First-principles data

* GaAl2P3 in I-4m2, ε_[001] = -0.8%, uniaxial: PET-OMat-S (machine-learned potential) volume per atom 21 Å^3/atom
* calcite-type ScBO3: DFT-PBEsol directional harmonic mean hole mass ⟨1/m_h*⟩⁻¹ 1.621 m₀